First-principles data

clean Si(111)(2×2) with adatoms, band of the symmetric Si-H stretch of SiH3 bonded to Si (one mode per cell) at the reacting site after the step SiH4(g) → SiH3* + H* (at an adatom and the nearest rest atom (bare Si and bare Si)), A_cell = 1.5 nm²
functional: r2SCAN+rVV10
remark: not checked against measurements; the product may have lower forms
integrated IR absorption intensity per cell, polarised along the surface normal: 19 km/mol

ZrO2, tetragonal, S.G. P42/nmc, cation sites 6.25% Y and 3.12% Mo, no applied stress, one SQS realization with cell contents Zr29Y2MoO64
functional: r2SCAN+rVV10
remark: not checked against measurements
min(apc, bpc, cpc): 5.096 Å
intermediate pseudocubic lattice constant: 5.115 Å
length of the longest pseudocubic cell edge: 5.192 Å

zinc-blende ZnS, complex of the zinc vacancy and gallium incorporated on the zinc sublattice (V_{Zn}–Ga_{Zn}), in the energetically most favorable arrangement on its migration route
functional: r²SCAN
remark: not checked against measurements
algebraically smallest eigenvalue of Pij, the elastic dipole tensor, in the -1 charge state with EF at the valence-band edge (positive if the crystal expands): -4.4 eV
intermediate principal double-force moment of the defect (elastic dipole, positive = expansive), charge -1, Fermi level at the top of the valence band: -4.2 eV
largest principal value of the elastic dipole tensor in charge state -1 with the Fermi level at the VBM (positive for lattice expansion): -3.8 eV

decomposition Si(CH3)(CHCH2)* → SiCH3* + CH2CH* on θ-CuAl2(101) with Al/Cu termination
functional: r2SCAN+rVV10//rev-vdW-DF2
remark: the same calculation in rev-vdW-DF2 missed its lab check; the surface itself rearranges
activation barrier relative to the adsorbed reactant: 0.68 eV

bare, unpassivated (001) surface of the monoclinic polymorph of HfO2, surface Hf atom (bonded to 4 O, and to O of the adsorbate; 0.9 Å below the adsorbate-free surface's top heavy atom) beside reacted HCOOH (split into CHO2 (on Hf) and H (on O)), coverage 0.95 × 10¹⁴ cm⁻²
functional: r2SCAN ΔSCF on r2SCAN+rVV10 geometries
remark: its lab check passed, but had no case like this; the surface is metastable, as it has a lower form; other products may be lower; less sure for a transition metal in a compound
Hf 4f7/2 binding energy shift relative to the substrate peak: 0.13 eV
Hf 4f7/2 CLS in the initial-state approximation, relative to the substrate peak: -0.15 eV
final-state relaxation term in BE(Hf 4f7/2) − BE(substrate Hf 4f7/2): 0.28 eV

scandium trialuminide (Pm-3m, cubic), free-standing 1.3 nm thick (110) film, 9 atomic layers, Al-terminated on both sides, ordered O adlayer of 4.2 atoms/nm² on the top surface, T = 300 K, transport along [001]
functional: RPBE on rescaled r2SCAN geometries
remark: not checked against measurements
ballistic Landauer conductance per width: 7.70 G₀/nm
ballistic conductance per unit cross-sectional area: 0.453 ×10¹⁵ S/m²
(G_bal/A)/(G_bal/A)_bulk: 0.790
conductivity ratio σ/σ_bulk assuming equal, constant relaxation times: 0.441
ballistic conductance ratio G/G_clean (same crystallographic direction): 0.747

aqueous oxidation of the Si-H bond of SiH-H on an edge of a ten-atom cage cut from silicon and capped with H, as on a (100) face (a cluster model of silicon) by ClO⁻, stepwise oxidative pathway, 1 M etchant, 3 added explicit waters
functional: PBE0-D3(BJ)/SMD//B3LYP-D4
remark: this method missed its lab check; in ωB97M-V/SMD it lies below a neighboring minimum, so is no barrier from that side
ΔG of TS1 for Si-O bond formation at 25 °C with respect to the separate reactants: 49.4 kJ mol⁻¹

luzonite Ga3AlAs4, hydrogen incorporated on the arsenic sublattice (H_{As}), ordered alloy, elemental reference states for all atomic chemical potentials
functional: rev-vdW-DF2 with HSE06 band edges
remark: not checked against measurements
defect formation enthalpy with the Fermi energy at midgap: 2.78 eV
q minimizing the formation energy E_f(q) at EF = Eg/2 above the VBM: 0.00 e